DFT results

compound; space group; case; method; range of the isomer shifts of ¹¹⁹Sn's sites [mm/s]; quadrupole splitting of ¹¹⁹Sn [mm/s]
Ti₆SnO; P6₃/m; element: Sn; DFT-r2SCAN; 0.00; 0.09